the reaction Al(CH3CH(CH2)CH3)F* → AlF* + CH3CH(CH2)CH3* on Al-terminated Al3Ti(110)
functional: rev-vdW-DF2
remark: this method puts whole depositions too far uphill
reaction energy with each species adsorbed separately: 0.62 eV

elementary step CH3CH2CH2* + * → CH3CHCH2* + H* on θ-CuAl2(001) with Al termination
functional: optB88-vdW//rev-vdW-DF2
remark: not checked against measurements
reaction energy with each species adsorbed separately: 0.17 eV

elementary step CHC(O)O* + O* → CC(O)O* + OH* on Mo(110)
functional: r²SCAN+rVV10//rev-vdW-DF2
remark: not checked against measurements
reaction energy with each species adsorbed separately: 0.77 eV

reaction IrCp(CO)2* → Ir(cyclo[CCHCHCHCH])(CO)2* + H* on Ir(211)
functional: r²SCAN+rVV10//rev-vdW-DF2
remark: this method puts whole depositions too far uphill; a pose with a barely broken bond is lower
reaction energy with each species adsorbed separately: -0.89 eV